First-principles data

| Compound | System | Method | Remark | Result |
|---|---|---|---|---|
| 4H-SiC | magnesium–magnesium defect pair (Mg_Si–Mg_Si), 4H polytype, charge +1, spin 5/2, on the hexagonal site of Si and the quasi-cubic site of Si, about Cs symmetry, nucleus: C with 3 Si at 1.86 Å and 1 Mg at 2.13 Å, 3.48 Å from the atom with the most spin, mean of 2 alike | r²SCAN on HSE06 geometries | - | net spin on the atom (in its Voronoi cell) 0.464 electrons |
| vacant O site near the interface of SiO2 on both polar faces of Al0.25Ga0.75N | 1.1 Å into the amorphous SiO2 from interface 2, the N face, (000-1), of Al0.25Ga0.75N against SiO2, total charge 0, reaction: Si-Si + H2O → Si-OH + H-Si | RPBE | one path at one site in one model; the bonds that change differ from those named; an end point may not be fully relaxed; the path dips below its end; not checked against measurements | energy of the final state relative to the neutral site alone and H2O in the gas 0.52 eV |
| the gas-phase oxidative addition Ru(Me-amd)2(CO) + N2H4 → Ru(Me-amd)2(NH2)2(CO) | Me-amd: N,N'-dimethylacetamidinate | ωB97X-D3(BJ) | spin-contaminated | activation entropy at 298 K and 1 bar (from separated reactants, singlet path) -174.9 J/(mol K); zero-point contribution to the activation enthalpy (from separated reactants, singlet path) -5.3 kJ/mol |
| Sb adatom on single-layer 1T-ZrS2 | - | HSE06+D3(BJ)//r²SCAN+rVV10 | not checked against measurements | adsorption energy from the free atom (negative if bound) -1.072 eV |